Computed values

Calculations on Y substituting for Ca (15-fold site) in Ca3Cu8Ga3 in P-1 (1 in 6) with DFT-r2SCAN yield an energy of substitution of -0.78 eV. With DFT-HSE06, we obtain for the SrIr$_2$In$_2$ (100) surface in P4/nmm, tetragonal (4.5 Å thick film) an E$_{vac}$ − E$_F$ of 3.08 eV. With DFT-HSE06, we obtain for Ni$_4$Au$_2$Cu$_3$ in C2/m, monoclinic a mean density of states in a window of roughly ±0.4 eV centred on E$_F$ of 0.272 states/eV per atom, a spin polarization near the Fermi level of -20.54 % and a largest on-site spin moment of 0.979 μB. With DFT-HSE06, we obtain for a zirconium-for-tantalum substitution in HfTaAg in P4/nmm, tetragonal (1/8 substitution) an energy of substitution of 0.32 eV. With DFT-HSE06, we obtain for the AgCuAl$_2$S$_4$ (100) surface in I-42m, tetragonal (8.0 Å thick film) a calculated E$_g$ (direct) of 1.944 eV. With rVV10, we obtain for a selenium-for-chlorine substitution (site 2 of 2) in nickel(II) chloride in P6$_3$mc, hexagonal (1/16 substitution) a cell spin magnetic moment of 15 μB and a largest on-site spin moment of 1.487 μB. With DFT-PBEsol, we obtain for the (110) surface of TiMnRuAl in F-43m (4.2 Å film) (remark: doubtful) a surface energy of 2.32 J/m2. With DFT-r2SCAN, we obtain for an iridium-for-tin substitution in calcium orthostannate in Pbam, orthorhombic (1/4 substitution) an energy of substitution of 3.47 eV.